According to r2SCAN+rVV10 on rev-vdW-DF2 geometries, an ordered monolayer of the thiol C6H5F9S (R-SH → RS* + H*, R = 1H,1H,2H,2H-perfluorohexyl, H* on a surface anion) on clean (10-10) facet of AlN (surface density 2.59 molecules per nm², 2 in each cell) (remark: not checked against measurements) has a monolayer formation energy per molecule from the uncoated substrate and the vapor (negative values favorable) of -3.75 eV. At the optB88-vdW on rev-vdW-DF2 geometries level, an ordered monolayer of the alkene C14H28 (Si-H* + R-CH=CH2 → Si-CH2CH2R*, R = dodecyl) on Si(110), with one H on each top Si atom (4.79 molecules per nm², 2 per cell) (remark: not checked against measurements) shows a monolayer formation energy per molecule from the uncoated substrate and the vapor (negative values favorable) of -2.70 eV. According to r2SCAN+rVV10 on rev-vdW-DF2 geometries, an ordered monolayer of the aminosilane C10H12F5NSi (O-H* + R-SiMe2(NMe2) → O-SiMe2R* + HNMe2, R = pentafluorophenyl) on OH-terminated α-quartz SiO2(0001) with 9.7 geminal OH groups per nm² (surface density 2.44 molecules per nm², 2 in each cell) (remark: not checked against measurements) has a monolayer formation energy per molecule from the uncoated substrate and the vapor (negative values favorable) of -0.74 eV. According to r2SCAN+rVV10 on rev-vdW-DF2 geometries, an ordered monolayer of the phosphonic acid C6H6F9O3P (R-PO(OH)2 → RPO3H* + ½ H2, R = 1H,1H,2H,2H-perfluorohexyl) on bare Al(111) (2.42 molecules per nm², 1 per cell) (remark: not checked against measurements; a thicker slab binds a little more weakly) has a monolayer formation energy per molecule from the uncoated substrate and the vapor (negative values favorable) of -2.88 eV. According to r2SCAN+rVV10 on rev-vdW-DF2 geometries, an ordered monolayer of the carboxylic acid C11H5F17O2 (R-COOH → RCOO* + ½ H2, R = 1H,1H,2H,2H-perfluorodecyl) on bare Cu(110) surface (surface density 3.19 molecules per nm², 2 in each cell) (remark: not checked against measurements; a thicker slab binds a little more weakly) has a monolayer formation energy per molecule from the uncoated substrate and the vapor (negative values favorable) of -2.17 eV. According to optB88-vdW on rev-vdW-DF2 geometries, an ordered monolayer of the phosphonic acid C8H19O3P (R-PO(OH)2 → RPO3* + H2, R = octyl) on bare Pt(111) surface (surface density 3.75 molecules per nm², 1 in each cell) (remark: not checked against measurements) has a monolayer formation energy per molecule from the uncoated substrate and the vapor (negative values favorable) of -0.70 eV. At the rev-vdW-DF2 level, an ordered monolayer of the thiol C6H6S (R-SH → RS* + ½ H2, R = phenyl) on bare CoSi2(111), ending in a Si-Co-Si trilayer (surface density 4.1 molecules per nm², 2 in each cell) (remark: not checked against measurements) shows a monolayer formation energy per molecule from the uncoated substrate and the vapor (negative values favorable) of -1.49 eV, a monolayer formation energy per unit area from the uncoated surface and the gas (negative if favourable) of -6.1 eV/nm² and a surface work function prior to functionalisation of 5.30 eV. At the rev-vdW-DF2 level, an ordered monolayer of the carboxylic acid C7H6O2 (R-COOH → RCOO* + ½ H2, R = phenyl) on bare Ti(0001) (4.49 molecules per nm², 2 per cell) (remark: not checked against measurements; r2SCAN+rVV10's magnetism here may be an artefact; a carboxylate has bent over, and binds through its carbon too; without spin, though the layer may be magnetic) shows a monolayer formation energy per molecule from the uncoated substrate and the vapor (negative values favorable) of -5.19 eV and a monolayer formation energy per unit area from the uncoated surface and the gas (negative if favourable) of -23.3 eV/nm². According to optB88-vdW on rev-vdW-DF2 geometries, an ordered monolayer of the amine C10H6F17N (R-NH2 → RNH2*, R = 1H,1H,2H,2H-perfluorodecyl) on uncoated rutile-phase SnO2(110) (surface density 1.86 molecules per nm², 2 in each cell) (remark: not checked against measurements; sensitive to the slab's thickness) has a monolayer formation energy per molecule from the uncoated substrate and the vapor (negative values favorable) of -3.04 eV. At the r2SCAN+rVV10 on rev-vdW-DF2 geometries level, an ordered monolayer of the carboxylic acid C12H24O3 (R-COOH → RCOO* + H*, R = 11-hydroxyundecyl, H* on a surface anion) on clean (101) facet of anatase-phase TiO2 (surface density 3.45 molecules per nm², 2 in each cell) (remark: not checked against measurements) shows a monolayer formation energy per molecule from the uncoated substrate and the vapor (negative values favorable) of -2.31 eV. According to optB88-vdW on rev-vdW-DF2 geometries, an ordered monolayer of the carboxylic acid C7H5F9O2 (R-COOH → RCOO* + ½ H2, R = 1H,1H,2H,2H-perfluorohexyl) on bare Ir(111) surface (surface density 2.62 molecules per nm², 1 in each cell) (remark: not checked against measurements; a thicker slab probably binds a little more strongly) has a monolayer formation energy per molecule from the uncoated substrate and the vapor (negative values favorable) of -1.45 eV. According to r2SCAN+rVV10 on rev-vdW-DF2 geometries, an ordered monolayer of the phosphonic acid C10H6F17O3P (R-PO(OH)2 → RPO3H* + H*, R = 1H,1H,2H,2H-perfluorodecyl, H* on a surface anion) on bare tetragonal SrTiO3(001), TiO2-ended (3.3 molecules per nm², 1 per cell) (remark: not checked against measurements) has a monolayer formation energy per molecule from the uncoated substrate and the vapor (negative values favorable) of -4.22 eV.